First-principles data

According to HSE06 with r²SCAN's spin-orbit shift, HfSeS on PtSeS has a calculated lower sheet's gap of 2.11 eV and a calculated upper sheet's gap of 1.41 eV.
At the HSE06 with r²SCAN's spin-orbit shift level, a WTeS/MoSeS van der Waals heterostructure shows a calculated lower sheet's gap of 1.94 eV and a calculated upper sheet's gap of 1.65 eV.
According to HSE06 with r²SCAN's spin-orbit shift, SiH on HfNBr has a calculated lower sheet's gap of 2.97 eV and a calculated upper sheet's gap of 2.91 eV.
According to HSE06 with r²SCAN's spin-orbit shift, a HfS2/MoTe2 van der Waals heterostructure has a calculated lower sheet's gap of 1.37 eV and a calculated upper sheet's gap of 2.01 eV.
At the HSE06 with r²SCAN's spin-orbit shift level, a MoTeS/HfS2 van der Waals heterostructure shows a calculated lower sheet's gap of 2.01 eV and a calculated upper sheet's gap of 1.49 eV.
At the HSE06 with r²SCAN's spin-orbit shift level, a MgAl2S4/SnS2 van der Waals heterostructure shows a calculated lower sheet's gap of 2.46 eV and a calculated upper sheet's gap of 3.02 eV.
According to HSE06 with r²SCAN's spin-orbit shift, Bi2Te3 on phosphorene has a calculated lower sheet's gap of 1.55 eV.
At the HSE06 with r²SCAN's spin-orbit shift level, CdI2 on PtO2 shows a calculated lower sheet's gap of 3.43 eV and a calculated upper sheet's gap of 3.12 eV.
At the HSE06 with r²SCAN's spin-orbit shift level, a PtTeSe/WSi2N4 van der Waals heterostructure shows a calculated lower sheet's gap of 2.73 eV and a calculated upper sheet's gap of 1.13 eV.
At the HSE06 with r²SCAN's spin-orbit shift level, SnSe2 on TeO2 shows a calculated lower sheet's gap of 3.67 eV and a calculated upper sheet's gap of 1.45 eV.
At the HSE06 with r²SCAN's spin-orbit shift level, a phosphorene/WSi2N4 van der Waals heterostructure shows a calculated lower sheet's gap of 2.73 eV and a calculated upper sheet's gap of 1.55 eV.
According to HSE06 with r²SCAN's spin-orbit shift, a PtSeTe/WTeSe van der Waals heterostructure has a calculated lower sheet's gap of 1.49 eV and a calculated upper sheet's gap of 1.13 eV.
At the HSE06 with r²SCAN's spin-orbit shift level, a ZrS3/TeO2 van der Waals heterostructure shows a calculated lower sheet's gap of 3.67 eV and a calculated upper sheet's gap of 2.01 eV.
According to HSE06 with r²SCAN's spin-orbit shift, a HfSe2/SiH van der Waals heterostructure has a calculated lower sheet's gap of 2.91 eV and a calculated upper sheet's gap of 1.13 eV.
According to HSE06 with r²SCAN's spin-orbit shift, a PtSeS/Mo0.5W0.5Se2 van der Waals heterostructure has a calculated lower sheet's gap of 1.76 eV and a calculated upper sheet's gap of 2.11 eV.
At the HSE06 with r²SCAN's spin-orbit shift level, a PtTeS/PdS2 van der Waals heterostructure shows a calculated lower sheet's gap of 2.21 eV and a calculated upper sheet's gap of 1.23 eV.